Simulation summary

bare TiN(100) surface relative to an amorphous Si3N4 surface with NH2 and NH densities of 4.3 and 4.3 nm⁻², initial uptake of RuO4 after the inhibitor trichloro(propyl)silane (100 Pa; a layer with a one-molecule gap in each cell wherever it stays), gas-phase precursor at a pressure of 10 Pa
functional: transition-state theory on optB88-vdW//r²SCAN+rVV10 (no better than guessing on published processes)
remark: r2SCAN+rVV10 missed its lab check on sticking probabilities; first steps on ideal surfaces, not a film's selectivity; one patch of a glass that a learned potential made; the limits are for a further step that takes 1 s or no time; the slab has a lower form; this approach missed its lab check on selectivity; uptake on Si3N4 is rough; uptake on TiN(100) may be too high
lower bound on log₁₀(r_TiN(100)/r_Si3N4) at 350 °C: 7.9
upper estimate of the log10 relative uptake rate, TiN (100) versus Si3N4, at 350 °C: 10.7